Computed values

With rev-vdW-DF2//r2SCAN+rVV10, we obtain for the reaction [C8H11O2Si]* + HfCp(NMe2)3 → NMe2* + [C8H11O2Si]Hf(C5H5)(NMe2)2* (HfCp(NMe2)3 = (cyclopentadienyl)tris(dimethylamido)hafnium) at a full inhibitor layer of trimethoxy(phenyl)silane (bound by SiPh(OMe)3 + H* → SiC8H11O2* + CH4O; 2.5 per nm²) on OH-terminated amorphous HfO2 (6.7 OH nm⁻²) (A = 1.19 nm² per cell) (remark: not checked against measurements; from a constrained structure, not a true saddle; one patch of a glass that a learned potential made) a transition-state level, with the zero of energy at the separated reactants of 3.53 eV and an energy barrier with respect to the adsorbed state of 4.25 eV.

Calculations on the reaction [C6H5O3P]H* + Ru(EtCp)2 → [C6H5O3P]Ru(EtCp)* + EtCpH (Ru(EtCp)2 = bis(ethylcyclopentadienyl)ruthenium) at a full inhibitor layer of phenylphosphonic acid (bound by PhPO3H2 → PC6H6O3* + ½ H2; 4.5 per nm²), less one molecule per cell, on clean TiN (100) facet (A = 1.78 nm², P = 10 Pa) with transition-state theory on rev-vdW-DF2//r2SCAN+rVV10 (remark: not checked against measurements; a higher saddle may lie on the way; no saddle was found; the products lie above the transition state; with estimated vibrations) yield a log10 of the net rate per site in s⁻¹ at 150 °C, for this reaction in the absence of competing ones of -27.2, a log10 of the net rate per site in s⁻¹ at 250 °C, for this reaction in the absence of competing ones of -21.6 and a log10 of the net rate per site in s⁻¹ at 350 °C, for this reaction in the absence of competing ones of -18.1.